- WSeTe [P-3m1]: PBE+D3(BJ) lattice constant a 3.388 angstrom, c-axis lattice parameter 13.28 angstrom, mass per unit volume 9.824 g/cm3, avg. NN distance rNN 2.604 angstrom